With r²SCAN, we obtain for SnIn2ZnO6 (space group R3, #146) a frequency of the lowest Γ-point optical mode (negative values denote imaginary frequencies) of 113.3 cm^-1, a mean electronic dielectric constant ε∞ of 4.367 and a zero-frequency electronic refractive index (directional average) of 2.090. Calculations on Ca2SrBaP2O (space group I4mm, #107) (uniaxial ε_[001] = +1%, ε⊥ = 0) with r²SCAN (remark: without LO-TO splitting) yield a highest Γ-point phonon frequency of 381 cm^-1.